Formula & System & Theory & Remark & Result \\
\hline
Si(111) with one H bonded to every outermost Si atom & etch step (*Si)3SiH + HCl(g) → (*Si)2SiHCl + *SiH (HCl breaking the Si-Si back bond), 1.15 nm² cell & HSE06-D3(BJ)//r2SCAN+rVV10 & r2SCAN+rVV10 missed its lab check on barriers & intrinsic barrier from the adsorbed state 1.85 eV; transition-state energy relative to the separated reactants 1.68 eV; energy barrier for the back reaction 1.68 eV; overall barrier (largest rise from any state to a later one) 1.85 eV \\
a-SiO$_2$ (4.1 OH/nm²) & reaction O-H* + Ru(C6H6)(chd) → O-Ru(C6H6)(chd·H)* (Ru(C6H6)(chd) = (benzene)(1,3-cyclohexadiene)ruthenium), 1.45 nm² cell & ωB97M-V//r2SCAN+rVV10 & r2SCAN+rVV10 missed its lab check on barriers; a lower path may exist; one patch of a glass that a learned potential made; the slab has a lower form & transition-state energy relative to the adsorbed state 0.84 eV; transition-state energy relative to the separated reactants -0.32 eV \\
hydroxylated monoclinic HfO$_2$($\bar{1}$11) slab with a terminal OH density of 2.3 nm⁻² and a bridging OH density of 2.3 nm⁻² & reaction aniline → NHPh* + H* (by N-H scission), 1.31 nm² cell & optB88-vdW//r2SCAN+rVV10 & r2SCAN+rVV10 missed its lab check on barriers; the adsorbed and transition states count from slightly different forms of the surface; the reference surface relaxed to a lower form; the surface rearranged as it relaxed & transition-state energy relative to the adsorbed state 0.95 eV \\
amorphous Si$_3$N$_4$, surface groups: 4.3 NH$_2$/nm² + 4.3 NH/nm² & reaction Mo(CO)6 → MoC6O6(NH2)* (in which the surface's Si-N bond parts, with what it took from the surface in brackets), 1.16 nm² cell & rev-vdW-DF2//r2SCAN+rVV10 & r2SCAN+rVV10 missed its lab check on barriers; its edge-sharing tetrahedra may be unusually reactive; one patch of a glass that a learned potential made; the slab has a lower form & transition-state energy relative to the adsorbed state 1.45 eV; transition-state energy relative to the separated reactants 1.04 eV \\
Si$_{0.5}$Ge$_{0.5}$(100) 2×1 with a single F bonded to each dimer atom & etch step F2(g) → F (on a further Si) + F (on its neighbour Ge and a further Si), with the surface's Ge-Si parted (the first reaction of F2 near the Ge-Ge back bond of (*Ge)2GeF2; once the site has reacted with 1 F2), 1.22 nm² cell & RPBE//r2SCAN+rVV10 & r2SCAN+rVV10 missed its lab check on barriers; another bond may react more easily; one random arrangement of the alloy; the saddle may be that of another motion & intrinsic barrier from the adsorbed state 0.06 eV; transition-state energy relative to the separated reactants 0.27 eV; energy barrier for the back reaction 5.17 eV; overall barrier (largest rise from any state to a later one) 0.27 eV \\
N-adatom 2×2 surface of AlN(0001), covered with H & reaction NH2(g) + H* → NH3(g) (abstraction by a radical) at a surface N adatom, 1.00 nm² cell & rev-vdW-DF2//r2SCAN+rVV10 & r2SCAN+rVV10 missed its lab check on barriers; no saddle was found; the barrier may be largely the molecule's release from another site; the surface has already gained unpaired spins & forward reaction barrier from the adsorbed state 2.17 eV \\
clean Ge(001)-2×1 & reaction PH3(g) → PH2* + H* (dissociative adsorption) at neighbouring atoms of two dimers in one row (bare Ge and bare Ge), 2.56 nm² cell & rev-vdW-DF2//r2SCAN+rVV10 & r2SCAN+rVV10 missed its lab check on barriers & forward reaction barrier from the adsorbed state 0.66 eV; transition-state energy relative to the separated reactants -0.17 eV; activation energy for the back reaction 0.85 eV \\
a-Al$_2$O$_3$ (7.2 OH/nm²) & reaction C3H9OSi* + H2 → C3H10OSi + H* at a full inhibitor layer of (dimethylamino)trimethylsilane (bound by SiMe3(NMe2) + H* → SiC3H9* + C2H7N; 2.7 per nm²), 1.11 nm² cell & ωB97M-V//r2SCAN+rVV10 & r2SCAN+rVV10 missed its lab check on layers' densities and losses; one patch of a glass that a learned potential made; the slab has a lower form & transition-state energy relative to the adsorbed state 2.18 eV; transition-state energy relative to the separated reactants 2.05 eV; adsorbed-product state energy with respect to the isolated reactants 1.60 eV; reaction energy between isolated reactants and isolated products 2.03 eV; byproduct desorption energy, E$_{des}$ 0.43 eV \\